Computed values

[DFT-LDA] orthorhombic CuGeO3 [Pmma], -1.5% uniaxial strain along [010] (remark: not the ground state): largest on-site spin moment = 0.000 Bohr magnetons
[HSE] NaPVO4 [I-4], on the lattice of NaBVO4: largest on-site spin moment = 2.605 Bohr magnetons